formula; symmetry; system; method; remark; defect formation energy [eV]
MoCo3Si5; I-4m2; neutral Co interstitial, 36-atom cell, from the pure elements; optPBE-vdW; doubtful: it includes the strain energy of another functional's geometry; -0.04
Al3 Ga1 In2 Sb6; P-4m2; neutral fluorine in an interstitial position, vs. pure elements, 24 atoms/cell; MS-PBEl; doubtful: it includes the strain energy of another functional's geometry; -2.40
SrRuCoO6; P312; neutral O vacancy, 27-atom cell, from the pure elements; TM; doubtful: it includes the strain energy of another functional's geometry; 2.07
Ca2 S4 Sn1; Ama2; neutral antisite tin on the calcium sublattice (5-fold site), vs. pure elements, 28 atoms/cell; PET-OMat-S (machine-learned potential); -; 3.50